At the HSE06 level, In2SbAs (space group P-6m2) (at 1 GPa) shows a N(E) within ~0.4 eV of E<sub>F</sub> of 0.338 states/eV per atom.
At the r²SCAN-L level, In5SbAs4 (space group I4/mmm) (at 2 GPa) shows a N(E) within ~0.2 eV of E<sub>F</sub> of 0.524 states/eV per atom.
At the r2SCAN level, ZnHg<sub>3</sub>S<sub>3</sub>Te (space group Pm, #6) shows an atomic volume of 26.6 Å³/atom.
At the HSE06 level, Ge6SSe4Te (space group Cm) (at 4.5 GPa) shows a computed minimum direct band gap of 0.345 eV.
According to MN12-SX, PtFeBaO<sub>6</sub> (space group P-31c, #163) (antiferromagnetic order between adjacent (0001) planes) (remark: doubtful) has a magnetic moment per atom of 0.00 μB per atom.
At the PBEsol level, SnAlZn<sub>2</sub>Co<sub>2</sub> (space group Amm2, #38) shows a N(E) within ~0.2 eV of E<sub>F</sub> of 0.527 states/eV per atom.
According to rev-vdW-DF2, HoSCl (space group Pmmn, #59) (under uniaxial strain of +0.75% in the [001] direction) has a magnetic moment per atom of 1.33 μB per atom.
At the r²SCAN-L level, MoBaSe<sub>3</sub> (space group Pm-3m, #221) shows a N(E) within ~0.2 eV of E<sub>F</sub> of 0.757 states/eV per atom.
According to PBEsol, Ca2IrBiO6 (space group R-3) (remark: without LO-TO splitting) has a top zone-centre optical mode of 611 1/cm.
According to HSE06, ZnTe (space group Pnma, #62) has a computed energy band gap of 2.18 eV. In experiments on ZnTe (phase not stated), the band gap is 2.26 eV (300 K, direct; zincblende and wurtzite not distinguished).
According to PET-MAD-S 1.6 (machine-learned potential), BiAgSrBa (space group F-43m, #216) has a ΔH<sub>f</sub> of -0.76 eV per atom.
According to HSE06+D3, C20H16Br2 (space group P-1) (+0.75% biaxial strain in the (001) plane) has a unit-cell parameter a of 4.507 Å, a b lattice parameter of 7.529 Å, a unit-cell edge length c of 12.39 Å, a density of 1.688 g cm⁻³, an avg. NN distance r<sub>NN</sub> of 1.180 Å and a distance from carbon to the closest atom in its first coordination shell of 1.082 Å.
At the PBEsol level, AlSr2NbO6 (space group P4/mmm) shows a ΔH<sub>f</sub> of -3.09 eV per atom.
At the r²SCAN+D3(BJ) level, HfSSe (space group C2/m) shows an electron effective mass of 0.56 m0.
At the rev-vdW-DF2 level, Ti3S5Se (space group P3m1) shows a N(E) within ~0.2 eV of E<sub>F</sub> of 0.585 states/eV per atom.
At the HSE06 level, ZnMgPb<sub>2</sub>Se<sub>4</sub> (space group Pmmm, #47) (in the unit cell of Pb<sub>2</sub>CdZnSe<sub>4</sub>) shows a N(E) within ~0.2 eV of E<sub>F</sub> of 0.081 states/eV per atom.
According to LDA, Al<sub>7</sub>Cu<sub>4</sub>Co (space group Cmm2, #35) (under an applied pressure of 8 GPa) has a N(E) within ~0.4 eV of E<sub>F</sub> of 0.386 states/eV per atom.
According to MACE-MPA-0 (machine-learned potential), Al<sub>3</sub>NiNb<sub>2</sub> (space group R-3m, #166) has an elastic stiffness c44 of 94.99 GPa, a Poisson's ratio from the Hill-averaged bulk and shear moduli of 0.244, an aggregate compressional wave velocity V<sub>P</sub> of 7.034 km s⁻¹, a polycrystalline shear wave velocity of 4.092 km s⁻¹ and a Debye characteristic temperature from elastic data of 547.1 K.
At the r2SCAN level, Al16 Cu1 Rh1 Ru6 (space group C2/m) shows a unit-cell parameter a of 9.907 Å, a b lattice parameter of 8.408 Å, a unit-cell edge length c of 8.864 Å, a density of 6.054 g cm⁻³, an avg. NN distance r<sub>NN</sub> of 2.571 Å and a ∠(a, c) of the conventional cell of 116.5 degrees.
According to r2SCAN, HfCaCl<sub>6</sub> (space group R-3, #148) has an atomic volume of 26.8 Å³/atom.
According to PBEsol+SOC, Mn2Ge (space group P63/mmc) (-3% uniaxial strain along [0001]) has a magnetic moment per atom of 1.24 μB per atom.
At the PBEsol level, CaSrBa<sub>2</sub>Se<sub>3</sub>S (space group C2/m, #12) (ordered, space group C2/m, 50% unlike pairs) shows a harmonic mean of the directional hole effective masses of 0.461 m0 and a ΔE relative to the Pm configuration of 8.950 meV atom⁻¹.
According to HSE06, CaSrBa<sub>2</sub>S<sub>4</sub> (space group P-1, #2) has a density of 3.773 g cm⁻³, an avg. NN distance r<sub>NN</sub> of 3.031 Å, a unit-cell parameter a of 8.703 Å, a b lattice parameter of 8.707 Å and a unit-cell edge length c of 8.709 Å.
At the PET-OMat-S (machine-learned potential) level, Y<sub>2</sub>MgS<sub>3</sub> (space group P-3m1, #164) shows an atomic volume of 20.2 Å³/atom.